Compound, Symmetry, Method, Calculated band gap [eV]
Hf2CuAl3, R-3m, r2SCAN, 0.00
TiSnS₃, "Pnma, orthorhombic", HSE06, 0.82